Formula; Space group; Theory; Result
Ti5CO2N2; R-3m; r2SCAN; "Vzz(N) 0.11 ×10²¹ V/m²; (Vxx − Vyy)/Vzz at the N site 0.00; N NQCC (absolute value) 0.053 MHz; highest N NQR frequency 0.040 MHz"
LaRh2IrAl4; R-3m; r2SCAN; "Re(ε) at 633 nm 2.8; Im(ε) at 633 nm 12"
NaIrCdH6; F-43m; r2SCAN; "mean Bader effective charge QB of Na 0.85 e; mean Bader effective charge QB of Ir -0.03 e; mean Bader effective charge QB of Cd 1.02 e; mean Bader effective charge QB of H -0.31 e"
K2Na2NpS4; C2/m; r2SCAN+rVV10; "electron occupation of the 3p subshell per potassium atom 6.0; centroid of the occupied K 3p PDOS (E_VBM = 0) -13.25 eV; electron occupation of the 6d subshell per neptunium atom 2.3; electron occupation of the 5f subshell per neptunium atom 3.9; centroid of the occupied Np 5f PDOS (E_VBM = 0) -0.63 eV; electron occupation of the 3p subshell per sulfur atom 5.0"
InZr4S8; R-3m; r2SCAN+rVV10; E_form -1.64 eV atom⁻¹
RbScHBP2O9; P-1; r2SCAN shifted to the HSE06 gap; "refractive index extrapolated to infinite wavelength 1.60; electronic dielectric constant 2.56; refractive index at a wavelength of 589 nm 1.61; birefringence in the long-wavelength limit 0.019; birefringence value (Δn) at λ = 589 nm 0.021; V-number 72"
BiTh2N2; I4/mmm; r2SCAN; "plasma energy ħω_p 4.01 eV; Fermi-surface rms average of vF 9.57 ×10⁵ m/s; λ × ρ0 29.3 ×10⁻¹⁶ Ω m²; minimum plasma frequency 0.31 eV; maximum Drude plasma frequency 4.91 eV; ρ × λ (best axis) 19.6 ×10⁻¹⁶ Ω m²"
Rb2KSbSe4; I-42m; r2SCAN+rVV10; electron effective mass m* 0.79 m_e
Ba3Ag2Au4; C2/m; r2SCAN; "average Bader volume per Ba atom 27.1 Å^3; average Bader volume per Ag atom 26.5 Å^3; average Bader volume per Au atom 31.0 Å^3"
CaYAg4; Cmmm; r2SCAN; bulk modulus K 68 GPa
Ca2AlGe2; C2/m; r2SCAN; "optical absorption per unit volume of a small spherical particle in water between 400 and 700 nm 10 μm²/μm³; optical absorption per unit volume of a small spherical particle in water between 700 and 1350 nm 4.6 μm²/μm³"
Sr2MgBiSb; Cmc21; r2SCAN + SOC; Eg (r2SCAN+SOC) 0.77 eV